First-principles data

* methylated a-SiO$_2$ slab modeling SiOCH, bearing 2.8 Si-CH$_3$ groups and 1.4 OH groups per nm², reaction O-H* + PH2(tBu) → O-PH(tBu)* + H2 (PH2(tBu) = (tert-butyl)phosphine), 1.45 nm² periodic slab model: ωB97M-V//r²SCAN+rVV10 (remark: r2SCAN+rVV10 missed its lab check on barriers; one patch of a glass that a learned potential made; the slab may have a lower form) activation energy from the adsorbed state 3.04 eV, ΔE‡ relative to the separated reactants 2.36 eV
* otherwise H-covered Si(001) with a (2×1) reconstruction, reaction Cl* + H* → HCl(g) (recombinative desorption) with one atom from each of two neighbouring top atoms that aren't dimerised (SiH-Cl and GeH-H), 2.36 nm² simulation cell: RPBE//r²SCAN+rVV10 (remark: r2SCAN+rVV10 missed its lab check on barriers; a lower path may exist) energy barrier 1.86 eV, reverse barrier height with respect to the products in their adsorbed state 1.52 eV